Computed values

rev-vdW-DF2 predicts that γ-Ge3N4 (Fd-3m) has a C33 of 358 GPa, a C44 of 218 GPa and a C66 of 218 GPa.